formula  symmetry  case  functional  result
CdAl2Br8  Pc  -  r2SCAN+U, scaled to measurement  E_em(Mn²⁺) from r²SCAN+U 2.07 eV
monoclinic CoNi3Si4  P21/m, No. 11  (012)-oriented surface, nonmagnetic calculation  r2SCAN meta-GGA  work function 4.64 eV
hexagonal Ba5InZn5  P-6m2, No. 187  -  r2SCAN meta-GGA  bulk modulus B_0 25 GPa
monoclinic CoMnO8P2  P21/m, No. 11  -  r2SCAN+U  ρ 3.77 g cm⁻³; energy above the convex hull of competing phases 33 meV atom⁻¹
Ho3SnSe2  Immm  -  r2SCAN+rVV10  bulk modulus B_0 76 GPa
cubic CoScTe  F-43m, No. 216  -  r2SCAN+rVV10  enthalpy of formation -0.79 eV/atom
Ti3AlB4  Pmmm  (001) surface  the study of adsorption in HSE06 (starting from r2SCAN's structures)  HSE06 adsorption energy of OH -1.90 eV; HSE06 ΔE_ads(Cl) -2.62 eV; difference in adsorption energy (Cl minus OH) at the HSE06 level -0.719 eV
tetragonal AlGaP2  P-4m2, No. 115  (100)-oriented surface  r2SCAN+rVV10  electron affinity E_ea calculated with a semilocal XC functional 3.91 eV; semilocal IP 5.74 eV